DFT results

- bare ruthenium(0001), reaction Hf(MeCp)2Me(OMe) → Hf(MeCp)2(OMe)* + Me* (Hf(MeCp)2Me(OMe) = methoxo(methyl)bis(methylcyclopentadienyl)hafnium) at a full inhibitor layer of acetylacetone (enol) (bound by Hacac → C5H7O2* + ½ H2; 2.5 per nm²), lateral cell area: 1.57 nm²: rev-vdW-DF2//r2SCAN+rVV10 (remark: not checked against measurements) ΔE<sub>r</sub> for forming the adsorbed products from the non-interacting reactants -0.40 eV